Compound, System, Functional, Remark, Largest free energy barrier at 80 °C measured from the reactants or any preceding minimum [kJ mol⁻¹], log10 of the reaction rate per bond in 1/s from the Eyring equation at 80 °C with 1 M etchant
splitting of Ge(OGeH3)2(OH)-OGeH3 (GeO2 model cluster) at the Ge–O bond by H2O2 (its O–O bond remaining unbroken) under aqueous conditions, "3 additional explicit H₂O, etchant at 1 mol L⁻¹, associative reaction path", ωB97M-V/SMD//B3LYP-D4, this method missed its lab check; the change with temperature is unreliable, 82.8, 0.6
wet chemical oxidation of the Si-Si bond in silicon (cluster model SiH(SiH3)F-SiH3) by aqueous ClO⁻, "3 more waters included explicitly, 1 mol dm⁻³ etchant, oxidation proceeds stepwise", ωB97M-V/SMD//B3LYP-D4, "this method missed its lab check; the change with temperature is unreliable; only the oxidant's O transfer was searched, and its Cl transfer may be much faster", 45.4, 6.2